Calculated properties

Calculations on an unsupported (111) nanosheet comprising 3 cationic layers of m-Hf0.5Zr0.5O2 (P21/c) (alternating Hf and Zr planes, bare surfaces) with r2SCAN+rVV10 (remark: not checked against measurements) yield a mean interplanar spacing of cation planes 1 and 2 over both film surfaces, indexed from each surface inwards of 2.817 Å.
Calculations on an unsupported (-101) nanosheet comprising 8 cationic layers of m-ZrO2 (P21/c) (NH substituted for O on both faces, 3 per face per 35 Å² cell) with r2SCAN+rVV10 (remark: not checked against measurements) yield a mean interplanar spacing of cation planes 1 and 2 over both film surfaces, indexed from each surface inwards of 1.579 Å, a mean interplanar spacing of cation planes 2 and 3 over both film surfaces, indexed from each surface inwards of 2.023 Å, a mean interplanar spacing of cation planes 3 and 4 over both film surfaces, indexed from each surface inwards of 2.011 Å and a mean interplanar spacing of cation planes 4 and 5 over both film surfaces, indexed from each surface inwards of 1.997 Å.
With r2SCAN+rVV10, we obtain for a free-standing (010) film of 3 cation layers cut from polar orthorhombic (Pca21) HfO2 (polar axis c, bare) (remark: not checked against measurements; it may have no barrier to the lower form; only metastable) an interlayer spacing between cation layers 1 and 2 (numbered from the surface with the higher vacuum level) of 2.699 Å and an interlayer spacing between cation layers 2 and 3 (numbered from the surface with the higher vacuum level) of 2.261 Å.